{"formula": "tetragonal Au2 Ga1 Zr1", "sg": "No. 139", "xc": "DFT (r2SCAN)", "unit cell dimension a [Å]": 4.296, "unit-cell parameter c [Å]": 7.877, "ρ_calc [g/cc]": 12.68, "mean NN distance [Å]": 2.914}
{"formula": "monoclinic S1 Se1 Zr1", "sg": "No. 12", "xc": "optPBE-vdW", "volume per atom [Å3/atom]": 26}
{"formula": "hexagonal Ba1 O6 Si1 Te1", "sg": "No. 188", "xc": "MACE-MPA-0 (machine-learned potential)", "volume per atom [Å3/atom]": 14}
{"formula": "Cs2NaGaH6", "sg": "Fm-3m", "xc": "DFT (LDA)", "wavenumber of the lowest-lying optical phonon at the Brillouin zone centre (negative if imaginary) [cm-1]": 85.32, "one-third of the trace of the high-frequency dielectric tensor": 4.506, "mean long-wavelength refractive index": 2.123, "birefringence n_∥ − n_⊥ relative to the optic axis": 0.000}
{"formula": "orthorhombic C1 Hf3 O2", "sg": "No. 71", "case": "+2% (001) biaxial strain", "xc": "CHGNet 0.3.0 (machine-learned potential)", "volume per atom [Å3/atom]": 13}
{"formula": "monoclinic Cu2 Se3 Sn1 Te1 Zn1", "sg": "No. 8", "xc": "HSEsol+SOC", "remark": "doubtful", "calculated electronic band gap [eV]": 0.3}
{"formula": "rhombohedral ordered CdS0.25Se0.5Te0.25", "sg": "No. 160", "xc": "PET-OMat-S (machine-learned potential)", "G_Hill [GPa]": 15.40, "VRH-averaged elastic modulus E [GPa]": 41.30, "stiffness matrix element C11 [GPa]": 67.49, "stiffness matrix element C12 [GPa]": 31.96, "stiffness matrix element C13 [GPa]": 29.06, "stiffness matrix element C33 [GPa]": 73.55}
{"formula": "monoclinic ordered In0.75Ga0.25P0.5Sb0.5", "sg": "No. 8", "xc": "PET-OMAD-S (machine-learned potential)", "remark": "without LO-TO splitting", "highest optical phonon frequency at Γ [cm-1]": 314}
{"formula": "rhombohedral Al4 Cu1", "sg": "No. 166", "xc": "EAM (force field)", "remark": "without LO-TO splitting", "highest optical phonon frequency at Γ [cm-1]": 292}
{"formula": "orthorhombic Cd1 Mg1 Se3 Zn1", "sg": "No. 44", "xc": "DFT-PBEsol", "transverse sound velocity v_t of the polycrystalline aggregate [km s⁻¹]": 1.953, "elastic Debye temperature θ_D [K]": 222.2}
{"formula": "cubic Al1 Cu1 Pd1 Rh1", "sg": "No. 216", "case": "+2% (111) biaxial strain", "xc": "DFT (r2SCAN)", "unit cell dimension a [Å]": 6.010, "ρ_calc [g/cc]": 9.179, "mean NN distance [Å]": 2.541, "shortest Cu–neighbor distance in the first coordination shell [Å]": 2.553, "longest Cu–X distance (X = first-shell neighbor) [Å]": 2.619, "perpendicular strain ε_⊥ along the (111) normal [%]": -1.299}
{"formula": "cubic C4 Ta1 Ti3", "sg": "No. 221", "xc": "hybrid DFT (HSE06)", "N(E) within ~0.2 eV of E_F [states/eV per atom]": 0.153}
{"formula": "orthorhombic Ag2 Ba1 S4 Si1", "sg": "No. 23", "xc": "SevenNet-0 (machine-learned potential)", "heat of formation [eV per atom]": -0.9}
{"formula": "tetragonal As1 Pd5 Zn1", "sg": "No. 123", "xc": "r2SCAN+D3(BJ)-ATM", "heat of formation [eV per atom]": -0.4}
{"formula": "trigonal Al5 Cu1", "sg": "No. 164", "xc": "SCAN", "N(E) within ~0.2 eV of E_F [states/eV per atom]": 0.397}
{"formula": "In2GaAlSb3As", "sg": "P1", "case": "+1% biaxial strain in the (001) plane", "xc": "DFT-PBEsol", "E_strained − E_unstrained [meV atom⁻¹]": 1.277, "mean in-plane stress σ_∥ (positive = tensile) [GPa]": 0.657}